| Formula | System | Functional | Remark | Al 2p3/2 core-level binding energy (CLBE, from the surface's pre-adsorption vacuum level, aligned to one measured peak) [eV] |
|---|---|---|---|---|
| bare α-Al2O3(0001) | surface Al atom (bonded to 3 O, and to O of the adsorbate; 0.2 Å above the adsorbate-free surface's top heavy atom) beside reacted SiMe3(OH) (split into C2H7OSi (on Al and O) and CH3 (on Al)), coverage 0.73 per nm² | PBEsol ΔSCF on r2SCAN+rVV10 geometries | its lab check passed, but had no case like this; its calibration, in a metal, may not carry over; other products may be lower | 78.53 |